At the r2SCAN meta-GGA level, Rh7Ga3 [C2/m] shows an Im ε<sub>inter</sub> at ħω = 3 eV of 14 and an Im ε<sub>inter</sub> at ħω = 5 eV of 6.3.
At the r2SCAN meta-GGA level, orthorhombic Y<sub>2</sub>Pd<sub>5</sub>Cu [Pbam] shows an Im ε<sub>inter</sub> at ħω = 0.5 eV of 0.80, an Im ε<sub>inter</sub> at ħω = 0.75 eV of 0.46, an Im ε<sub>inter</sub> at ħω = 1 eV of 1.3, an Im ε<sub>inter</sub> at ħω = 1.25 eV of 7.9, an Im ε<sub>inter</sub> at ħω = 1.5 eV of 18 and an Im ε<sub>inter</sub> at ħω = 2 eV of 25.
According to r2SCAN meta-GGA, hexagonal Sc<sub>3</sub>Mg<sub>3</sub>Rh<sub>2</sub> [P-62m] has an Im ε<sub>inter</sub> at ħω = 0.5 eV of 89, an Im ε<sub>inter</sub> at ħω = 0.75 eV of 52, an Im ε<sub>inter</sub> at ħω = 1 eV of 43, an Im ε<sub>inter</sub> at ħω = 1.25 eV of 28, an Im ε<sub>inter</sub> at ħω = 1.5 eV of 20 and an Im ε<sub>inter</sub> at ħω = 2 eV of 15.
At the r2SCAN+rVV10 level, cubic CaLa<sub>3</sub>Bi<sub>4</sub> [Pm-3m] shows an Im ε<sub>inter</sub> at ħω = 0.5 eV of 16, an Im ε<sub>inter</sub> at ħω = 0.75 eV of 18, an Im ε<sub>inter</sub> at ħω = 1 eV of 12, an Im ε<sub>inter</sub> at ħω = 1.25 eV of 8.9, an Im ε<sub>inter</sub> at ħω = 1.5 eV of 7.4 and an Im ε<sub>inter</sub> at ħω = 2 eV of 7.6.
According to r2SCAN meta-GGA, Y3RhPt2ZnSn2 [Amm2] has an Im ε<sub>inter</sub> at ħω = 0.5 eV of 44, an Im ε<sub>inter</sub> at ħω = 0.75 eV of 27, an Im ε<sub>inter</sub> at ħω = 1 eV of 20, an Im ε<sub>inter</sub> at ħω = 1.25 eV of 21, an Im ε<sub>inter</sub> at ħω = 1.5 eV of 14 and an Im ε<sub>inter</sub> at ħω = 2 eV of 17.
At the r2SCAN meta-GGA level, tetragonal Y<sub>2</sub>AuAl [P4/mmm] shows an Im ε<sub>inter</sub> at ħω = 3 eV of 13 and an Im ε<sub>inter</sub> at ħω = 5 eV of 5.1.
At the r2SCAN meta-GGA level, orthorhombic SrPt<sub>5</sub>Au<sub>7</sub> [Imm2] shows an Im ε<sub>inter</sub> at ħω = 3 eV of 11 and an Im ε<sub>inter</sub> at ħω = 5 eV of 5.8.
According to r2SCAN meta-GGA, rhombohedral EuAg<sub>4</sub>Sb<sub>2</sub> [R-3m] has an Im ε<sub>inter</sub> at ħω = 0.5 eV of 15, an Im ε<sub>inter</sub> at ħω = 0.75 eV of 11, an Im ε<sub>inter</sub> at ħω = 1 eV of 9.1, an Im ε<sub>inter</sub> at ħω = 1.25 eV of 8.1, an Im ε<sub>inter</sub> at ħω = 1.5 eV of 9.5 and an Im ε<sub>inter</sub> at ħω = 2 eV of 21.
According to r2SCAN meta-GGA, orthorhombic MgPd<sub>6</sub>Cu<sub>5</sub> [Immm] has an Im ε<sub>inter</sub> at ħω = 0.5 eV of 19, an Im ε<sub>inter</sub> at ħω = 0.75 eV of 20, an Im ε<sub>inter</sub> at ħω = 1 eV of 19, an Im ε<sub>inter</sub> at ħω = 1.25 eV of 29, an Im ε<sub>inter</sub> at ħω = 1.5 eV of 30 and an Im ε<sub>inter</sub> at ħω = 2 eV of 20.
At the r2SCAN meta-GGA level, monoclinic Mg<sub>4</sub>IrAg [C2/m] shows an Im ε<sub>inter</sub> at ħω = 0.5 eV of 40, an Im ε<sub>inter</sub> at ħω = 0.75 eV of 38, an Im ε<sub>inter</sub> at ħω = 1 eV of 31, an Im ε<sub>inter</sub> at ħω = 1.25 eV of 24, an Im ε<sub>inter</sub> at ħω = 1.5 eV of 18 and an Im ε<sub>inter</sub> at ħω = 2 eV of 13.
At the r2SCAN meta-GGA level, hexagonal Co<sub>3</sub>Pd [P6<sub>3</sub>/mmc] shows an Im ε<sub>inter</sub> at ħω = 3 eV of 12 and an Im ε<sub>inter</sub> at ħω = 5 eV of 6.5.
At the r2SCAN meta-GGA level, tetragonal Ca<sub>2</sub>RhPt<sub>3</sub>As<sub>4</sub> [P-4m2] shows an Im ε<sub>inter</sub> at ħω = 3 eV of 8.4 and an Im ε<sub>inter</sub> at ħω = 5 eV of 6.8.
According to r2SCAN meta-GGA, SrAu5 [R32] has an Im ε<sub>inter</sub> at ħω = 3 eV of 6.8 and an Im ε<sub>inter</sub> at ħω = 5 eV of 5.6.
At the r2SCAN meta-GGA level, orthorhombic YPtSi [Pnma] shows an Im ε<sub>inter</sub> at ħω = 3 eV of 11 and an Im ε<sub>inter</sub> at ħω = 5 eV of 9.4.
According to r2SCAN meta-GGA, cubic La<sub>3</sub>FeSn [Pm-3m] has an Im ε<sub>inter</sub> at ħω = 0.5 eV of 42, an Im ε<sub>inter</sub> at ħω = 0.75 eV of 26, an Im ε<sub>inter</sub> at ħω = 1 eV of 22, an Im ε<sub>inter</sub> at ħω = 1.25 eV of 23, an Im ε<sub>inter</sub> at ħω = 1.5 eV of 24 and an Im ε<sub>inter</sub> at ħω = 2 eV of 21.
According to r2SCAN meta-GGA, orthorhombic Ca<sub>6</sub>PtAg [Amm2] has an Im ε<sub>inter</sub> at ħω = 0.5 eV of 73, an Im ε<sub>inter</sub> at ħω = 0.75 eV of 49, an Im ε<sub>inter</sub> at ħω = 1 eV of 29, an Im ε<sub>inter</sub> at ħω = 1.25 eV of 16, an Im ε<sub>inter</sub> at ħω = 1.5 eV of 11 and an Im ε<sub>inter</sub> at ħω = 2 eV of 6.1.
According to r2SCAN meta-GGA, Pd2InBi [Pbcm] has an Im ε<sub>inter</sub> at ħω = 0.5 eV of 145, an Im ε<sub>inter</sub> at ħω = 0.75 eV of 80, an Im ε<sub>inter</sub> at ħω = 1 eV of 47, an Im ε<sub>inter</sub> at ħω = 1.25 eV of 27, an Im ε<sub>inter</sub> at ħω = 1.5 eV of 20 and an Im ε<sub>inter</sub> at ħω = 2 eV of 13.
According to r2SCAN meta-GGA, Ta4Nb4Tc [I4/mmm] has an Im ε<sub>inter</sub> at ħω = 0.5 eV of 111, an Im ε<sub>inter</sub> at ħω = 0.75 eV of 54, an Im ε<sub>inter</sub> at ħω = 1 eV of 25, an Im ε<sub>inter</sub> at ħω = 1.25 eV of 18, an Im ε<sub>inter</sub> at ħω = 1.5 eV of 17 and an Im ε<sub>inter</sub> at ħω = 2 eV of 20.
At the r2SCAN meta-GGA level, monoclinic Cr<sub>2</sub>NiRh<sub>2</sub> [C2/m] shows an Im ε<sub>inter</sub> at ħω = 0.5 eV of 114, an Im ε<sub>inter</sub> at ħω = 0.75 eV of 87, an Im ε<sub>inter</sub> at ħω = 1 eV of 76, an Im ε<sub>inter</sub> at ħω = 1.25 eV of 66, an Im ε<sub>inter</sub> at ħω = 1.5 eV of 60 and an Im ε<sub>inter</sub> at ħω = 2 eV of 38.
According to r2SCAN meta-GGA, tetragonal MgIrGa<sub>5</sub> [P4/mmm] has an Im ε<sub>inter</sub> at ħω = 3 eV of 17 and an Im ε<sub>inter</sub> at ħω = 5 eV of 9.4.
According to r2SCAN meta-GGA, monoclinic V<sub>9</sub>Ir [C2/m] has an Im ε<sub>inter</sub> at ħω = 0.5 eV of 103, an Im ε<sub>inter</sub> at ħω = 0.75 eV of 40, an Im ε<sub>inter</sub> at ħω = 1 eV of 34, an Im ε<sub>inter</sub> at ħω = 1.25 eV of 33, an Im ε<sub>inter</sub> at ħω = 1.5 eV of 33 and an Im ε<sub>inter</sub> at ħω = 2 eV of 27.
According to r2SCAN meta-GGA, tetragonal Zr<sub>2</sub>FeRh [P4/mmm] has an Im ε<sub>inter</sub> at ħω = 3 eV of 13 and an Im ε<sub>inter</sub> at ħω = 5 eV of 12.
At the r2SCAN meta-GGA level, tetragonal YFeCoB<sub>2</sub> [I-4m2] shows an Im ε<sub>inter</sub> at ħω = 3 eV of 8.3 and an Im ε<sub>inter</sub> at ħω = 5 eV of 8.8.
According to r2SCAN meta-GGA, orthorhombic Ta<sub>5</sub>Nb<sub>6</sub>W [Immm] has an Im ε<sub>inter</sub> at ħω = 3 eV of 20 and an Im ε<sub>inter</sub> at ħω = 5 eV of 23.